DFT results

| formula | symmetry | theory | volume [Å³ per atom] |
|---|---|---|---|
| TaTiSi4 | F222 | PET-OMat-S (machine-learned potential) | 14 |